At the rVV10 level, PbZnSSe in P63mc (at 3 GPa) (remark: without LO-TO splitting) shows a highest zone-center phonon of 254 cm⁻¹.
According to HSE06, the zirconium hafnium niobium nitride ZrHfNbN3 in P3m1, No. 156 (remark: without LO-TO splitting) has a highest zone-center phonon of 555 cm⁻¹.
At the MACE-MPA-0 (machine-learned potential) level, NiPdSn in I4/mmm (remark: without LO-TO splitting) shows a highest zone-center phonon of 197 cm⁻¹.
At the r²SCAN level, the rubidium gold iodide Rb3AuI2 in I4/mmm, No. 139 (remark: without LO-TO splitting) shows a highest zone-center phonon of 85 cm⁻¹.
According to r²SCAN, Ba4Pd4Te3Se in Imm2, No. 44 (remark: without LO-TO splitting) has a highest zone-center phonon of 160 cm⁻¹.
According to PBEsol, CuAu-ordered Ga0.5Al0.5As (at 3 GPa) (remark: without LO-TO splitting) has a highest zone-center phonon of 383 cm⁻¹.
According to PET-OMat-S (machine-learned potential), the strontium zinc oxide Sr2Zn3O5 in Immm, No. 71 (remark: without LO-TO splitting) has a highest zone-center phonon of 567 cm⁻¹.
At the PET-OMat-S (machine-learned potential) level, the niobium tungsten molybdenum silicide NbWMo2Si8 in P4/mmm, No. 123 (remark: without LO-TO splitting) shows a highest zone-center phonon of 423 cm⁻¹.
According to PBEsol, the V-Ru-Zn compound VRu2Zn in P4/mmm, No. 123 (at 16 GPa) (remark: without LO-TO splitting) has a highest zone-center phonon of 283 cm⁻¹.
At the HSE06 level, ZrCo3Si2 in P6/mmm (remark: without LO-TO splitting) shows a highest zone-center phonon of 493 cm⁻¹.
At the PET-MAD-S 1.6 (machine-learned potential) level, the barium copper boride BaCu3B2 in P6/mmm, No. 191 (remark: without LO-TO splitting) shows a highest zone-center phonon of 402 cm⁻¹.
According to Stillinger-Weber (force field), Zn4S3Se in P-4m2 (at 8 GPa) (remark: without LO-TO splitting) has a highest zone-center phonon of 500 cm⁻¹.
At the PET-OMat-S (machine-learned potential) level, Sr2Cu2PAs in P-6m2, No. 187 (remark: without LO-TO splitting) shows a highest zone-center phonon of 217 cm⁻¹.
According to PBEsol, the Mo-Rh-Pt compound Mo2RhPt in Pmmm, No. 47 (remark: without LO-TO splitting) has a highest zone-center phonon of 227 cm⁻¹.
At the r²SCAN level, Al3PAsSb in C222 (-2% uniaxial strain along [010]) (remark: without LO-TO splitting) shows a highest zone-center phonon of 405 cm⁻¹.
At the PBEsol level, the zirconium titanium copper selenide Zr3Ti3CuSe2 in P-62m, No. 189 (remark: without LO-TO splitting) shows a highest zone-center phonon of 276 cm⁻¹.